* Pd8AgSb2 in Immm: r2SCAN L* 82, a* value 0.00, b* value 5, CIELAB chroma 5
* Sc₅IrIn₄ in P4/mmm: r2SCAN mean atomic volume 21.2 Å³/atom